First-principles data

At the PET-MAD-S 1.6 (machine-learned potential) level, an antimony substitutional on germanium (site 1 of 2) in CGe₂Si₃ (space group P3m1, trigonal) (1 out of 8) shows a ΔE_sub of 1.30 eV.
According to DFT (PBEsol), Zn2SnSiN4 (space group Pc) (remark: doubtful: it includes the strain energy of another functional's geometry) has a formation energy per atom of -0.45 eV/atom.
According to PW91, N substituting for O (site 1 of 3) in BaSrTa2O6 (space group P4/mmm) (16.7% N) (remark: doubtful) has an average DOS within approximately ±0.4 eV of the Fermi level of 0.194 states/eV per atom.
According to HSE06 hybrid DFT, a corundum-type rhodium(III) oxide(0001) slab (film thickness 9.4 Å) has a calculated E_gap of 1.90 eV. Experiment gives bulk Rh2O3 (Rh2O3-I, corundum, R-3c) an optical gap of 1.22 eV (indirect, weak transition near 830 nm, reflectance).
At the DFT (PBEsol) level, a neutral vacant oxygen site in calcite-type gallium borate (space group R-3c, rhombohedral) (supercell size: 40 atoms) shows a mean outward relaxation of the nearest neighbours around the defect of -0.107 angstrom and a largest atomic shift in the host crystal of 0.426 angstrom.
At the r2SCAN+rVV10 level, the neutral tungsten self-interstitial in 2H-SSeW (vs. pure elements, 24 atoms/cell) (remark: doubtful: the cells may differ in a second way, such as a distortion that only some of them made, so their differences needn't come from the stated change) shows a formation enthalpy of 4.44 eV.
At the DFT (PBEsol) level, a neutral vacant germanium site in zinc blende GeSi (32-atom cell, Ge-rich growth conditions) (remark: doubtful) shows a formation enthalpy of 3.64 eV.
At the DFT (PBE) level, neutral magnesium on the zinc site (site 2 of 5) in Mg₃O₈Zn₅ (space group Pm, monoclinic) (supercell size: 32 atoms) shows a mean outward relaxation of the nearest neighbours around the defect of -0.020 angstrom and a largest atomic shift in the host crystal of 0.031 angstrom.